Within PBEsol, MgNa2SnSe4 (I-4) (on the lattice of MgAg2SnSe4) is found to have an effective mass of electrons of 0.27 m0.